DFT results

crystal; symmetry; theory; low-frequency dielectric constant
MgNiO2; #141; r²SCAN+U and HSE06; 10.3